r2SCAN+rVV10 shifted to the HSE06 gap predicts that trigonal MnHg2Te3 (space group P3m1, No. 156) has an ordinary-ray index of refraction at a wavelength of 589 nm of 3.45 and a n (E ∥ c, λ = 589 nm) of 3.83.
r2SCAN+U shifted to the HSE06 gap gives rhombohedral Cu3FeCmTi3O12 (space group R-3, No. 148) an ordinary-ray index of refraction at a wavelength of 589 nm of 2.55 and a n (E ∥ c, λ = 589 nm) of 2.53.
r2SCAN shifted to the HSE06 gap gives monoclinic In5CuS8 (space group C2, No. 5) a refractive index along the b axis at 589 nm of 2.59, a refractive index n at 28° from [100] (λ = 589 nm) of 2.60 and a principal refractive index at 589 nm (axis inclined 28° to c) of 2.62.
r2SCAN shifted to the HSE06 gap predicts that MnV4S8 (space group C2/m) has a refractive index n at 19° from [100] (λ = 589 nm) of 3.09, a refractive index along the b axis at 589 nm of 3.63 and a principal refractive index at 589 nm (axis inclined 25° to c) of 3.98.
r2SCAN+U shifted to the HSE06 gap gives orthorhombic V2MnCs2O6Br2 (space group Cmm2, No. 35) a refractive index n_a at 589 nm of 1.86, a refractive index along the b axis at 589 nm of 1.95 and a n (E ∥ c, λ = 589 nm) of 1.93.
r2SCAN shifted to the HSE06 gap predicts that orthorhombic calcium orthostannate (space group Imma, No. 74) has a refractive index n_a at 589 nm of 1.86, a refractive index along the b axis at 589 nm of 1.81 and a n (E ∥ c, λ = 589 nm) of 1.85.
r2SCAN shifted to the HSE06 gap predicts that monoclinic cesium tungstate (space group C2/m, No. 12) has a principal refractive index at 589 nm (axis inclined 41° to c) of 1.73, a refractive index n at 15° from [100] (λ = 589 nm) of 1.75 and a refractive index along the b axis at 589 nm of 1.75.
r2SCAN shifted to the HSE06 gap gives rhombohedral Na2SiTeO6 (space group R3, No. 146) an ordinary-ray index of refraction at a wavelength of 589 nm of 1.77 and a n (E ∥ c, λ = 589 nm) of 1.69.
r2SCAN+rVV10 shifted to the HSE06 gap gives monoclinic ThK2Cl8 (space group C2/m, No. 12) a refractive index along the b axis at 589 nm of 1.60, a refractive index n at 20° from [100] (λ = 589 nm) of 1.61 and a principal refractive index at 589 nm (axis inclined 45° to c) of 1.86.
r2SCAN+rVV10 shifted to the HSE06 gap gives tetragonal SnCs2BrCl3 (space group I4mm, No. 107) an ordinary-ray index of refraction at a wavelength of 589 nm of 2.57 and a n (E ∥ c, λ = 589 nm) of 1.93.
r2SCAN+rVV10 shifted to the HSE06 gap predicts that monoclinic PaErCa2Sb4 (space group P2/m, No. 10) has a refractive index at 589 nm normal to the bc plane of 3.33, a refractive index along the b axis at 589 nm of 3.61 and a n (E ∥ c, λ = 589 nm) of 3.38.
r2SCAN+U shifted to the HSE06 gap predicts that AcPaMo2O8 (space group I-4) has an ordinary-ray index of refraction at a wavelength of 589 nm of 3.20 and a n (E ∥ c, λ = 589 nm) of 2.88.
r2SCAN shifted to the HSE06 gap gives Ba3U2P2O5 (space group I4/mmm) an ordinary-ray index of refraction at a wavelength of 589 nm of 2.78 and a n (E ∥ c, λ = 589 nm) of 3.78.
r2SCAN+rVV10 shifted to the HSE06 gap gives orthorhombic neptunium trichloride (space group Cmcm, No. 63) a refractive index n_a at 589 nm of 2.07, a refractive index along the b axis at 589 nm of 1.94 and a n (E ∥ c, λ = 589 nm) of 2.00.
r2SCAN+rVV10 shifted to the HSE06 gap gives C17H14O (space group P-1) an index of refraction at 589 nm along a principal axis tilted 20° from b of 1.62, a principal refractive index at 589 nm (axis inclined 22° to c) of 2.02 and a refractive index n at 26° from [100] (λ = 589 nm) of 2.18.
r2SCAN+rVV10 shifted to the HSE06 gap gives trigonal ZrP2O6F2 (space group P-3m1, No. 164) an ordinary-ray index of refraction at a wavelength of 589 nm of 1.67 and a n (E ∥ c, λ = 589 nm) of 1.59.